Simulation summary

[r2SCAN meta-GGA] Ti at the Σ11 (113)[1-10] symmetric tilt grain boundary in bcc Mo, substituting on the most compressed Mo site, one solute atom per 0.99 nm² (remark: this method missed its lab check): E_seg vs. substitutional solute in bulk Mo (E_seg < 0: segregation favored) = 0.25 eV